Computed values

With rSCAN, we obtain for trigonal magnesium zinc selenide MgZn2Se3 (P3m1, no. 156) a hole mass (harmonic mean over directions) of 0.350 m_e. Calculations on orthorhombic calcium barium hafnium oxide CaBaHf2O6 (Amm2, no. 38) (fixed CaPbHf2O6 cell) with mBJ (remark: doubtful) yield a hole mass (harmonic mean over directions) of 1.691 m_e. With LDA, we obtain for rhombohedral barium tungsten oxide Ba3W2O9 (R-3c, no. 167) (applied [1-100]–[0001] shear of +1.5%) a hole mass (harmonic mean over directions) of 3.323 m_e, an energy relative to the unstrained cell of 0.197 meV/atom and a shear stress of 0.317 GPa. Calculations on Cd2BeS2Se (P3m1) with PBE+D3(BJ) yield a hole mass (harmonic mean over directions) of 0.372 m_e. Calculations on trigonal Al3As2Sb (P3m1, no. 156) with r2SCAN+rVV10 yield a hole mass (harmonic mean over directions) of 0.255 m_e. With SCAN, we obtain for a sheet of ordered WS0.5Se1.5 (uniaxially strained in-plane by +3%, normal to a shortest lattice vector) a hole mass (harmonic mean over directions) of 0.377 m_e, an energy relative to the unstrained cell of 10.42 meV/atom and a uniaxial stress, positive in tension of 3.614 N/m. With PBE+D3, we obtain for orthorhombic Al2AsSbO8 (P222, no. 16) a hole mass (harmonic mean over directions) of 4.868 m_e. Calculations on MnSnCl6 (R3) (+3% biaxial strain in the (0001) plane) with rev-vdW-DF2 (remark: doubtful) yield a hole mass (harmonic mean over directions) of 5.138 m_e. Calculations on monoclinic In2GeSiO7 (Cm, no. 8) with r²SCAN (remark: doubtful) yield a hole mass (harmonic mean over directions) of 1.863 m_e. Calculations on wurtzite AlSb (P63mc) (+2.25% biaxial strain in the (0001) plane) with PBE+D3 yield a hole mass (harmonic mean over directions) of 0.177 m_e. In the lab, unstrained AlSb (zincblende, F-43m) shows a hole mass of 0.4 m_e (300 K). Calculations on rhombohedral Cs2CdSe2O6 (R-3m, no. 166) (biaxial ε∥ = -1.5%, (10-10) plane) with GGA-PBE (remark: doubtful) yield a hole mass (harmonic mean over directions) of 2.165 m_e. With r²SCAN, we obtain for BaSrZr2O6 (Pmm2) (remark: doubtful) a hole mass (harmonic mean over directions) of 1.418 m_e. With GGA-PBEsol, we obtain for trigonal ordered AlP0.5As0.5 (P3m1, no. 156) a hole mass (harmonic mean over directions) of 0.325 m_e. With r2SCAN+rVV10, we obtain for rhombohedral ScSbSe2Te (R3m, no. 160) (+2.25% [1-100] uniaxial strain, lateral dimensions fixed) a hole mass (harmonic mean over directions) of 0.288 m_e, an energy relative to the unstrained cell of 3.402 meV/atom and a uniaxial stress, positive in tension of 1.780 GPa. With GGA-PBEsol, we obtain for rhombohedral yttrium lutetium aluminum oxide YLuAl2O6 (R3, no. 146) (remark: doubtful) a hole mass (harmonic mean over directions) of 1.739 m_e. With GGA-PBE, we obtain for AlGa3O6 (Cm) (+1% biaxial strain in the (010) plane) a hole mass (harmonic mean over directions) of 3.338 m_e. Calculations on trigonal indium gallium aluminum nitride In2Ga5AlN8 (P3m1, no. 156) with GGA-PBE yield a hole mass (harmonic mean over directions) of 0.562 m_e. Calculations on Ag2YInSe4 (I-4) with r²SCAN (remark: doubtful) yield a hole mass (harmonic mean over directions) of 1.952 m_e. With WC, we obtain for anti-CdCl2-type Cs2O a hole mass (harmonic mean over directions) of 2.331 m_e. With GLLB-SC, we obtain for Si3GeO8 (Pmmm) (+1.5% uniaxial strain along [100], other dimensions held) a hole mass (harmonic mean over directions) of 1.516 m_e. Calculations on Ag3AsS3 (R3c) (+1.5% uniaxial strain along [0001]) with GGA-PBEsol yield a hole mass (harmonic mean over directions) of 0.489 m_e, an energy relative to the unstrained cell of 0.141 meV/atom and a uniaxial stress, positive in tension of 0.155 GPa. With GGA-PBEsol, we obtain for trigonal ordered Mg0.375Zn0.625O (P3m1, no. 156) (+2% [1-100] uniaxial strain) a hole mass (harmonic mean over directions) of 0.767 m_e, an energy relative to the unstrained cell of 1.729 meV/atom and a uniaxial stress, positive in tension of 2.432 GPa. With GGA-PBE, we obtain for c-BAs a hole mass (harmonic mean over directions) of 0.231 m_e. With GGA-PBE, we obtain for orthorhombic tantalum niobium oxide TaNbO5 (Pmc2_1, no. 26) (-1.5% [100] uniaxial strain) a hole mass (harmonic mean over directions) of 1.708 m_e. Calculations on fluorite HfO2 with AM05 yield a hole mass (harmonic mean over directions) of 0.708 m_e. With RPBE, we obtain for rhombohedral calcium lanthanum ruthenium oxide Ca2LaRuO6 (R-3, no. 148) (remark: not the ground state; doubtful) a hole mass (harmonic mean over directions) of 2.850 m_e. With LDA, we obtain for wurtzite MgTe (+3% [1-100] uniaxial strain, lateral dimensions fixed) a hole mass (harmonic mean over directions) of 0.422 m_e and a uniaxial stress, positive in tension of 1.622 GPa. With LAK, we obtain for rhombohedral ordered Ge0.625Si0.375 (R3m, no. 160) (+1.5% [0001] uniaxial strain) a hole mass (harmonic mean over directions) of 0.136 m_e. With GGA-PBE, we obtain for monoclinic SiS2 (C2, no. 5) a hole mass (harmonic mean over directions) of 1.530 m_e. With GLLB-SC, we obtain for orthorhombic ordered Zn0.8Hg0.2Te (Imm2, no. 44) a hole mass (harmonic mean over directions) of 0.171 m_e. With GGA-PBE, we obtain for trigonal ordered ZnSe0.5Te0.5 (P3m1, no. 156) (+2% (10-10) biaxial strain, out-of-plane dimension fixed) (remark: doubtful: the gap is so narrow that the bands may be inverted) a hole mass (harmonic mean over directions) of 0.158 m_e. With optB86b-vdW, we obtain for tetragonal Ca4NSbBr2 (I-4m2, no. 119) (at a pressure of 4 GPa) (remark: doubtful) a hole mass (harmonic mean over directions) of 0.824 m_e.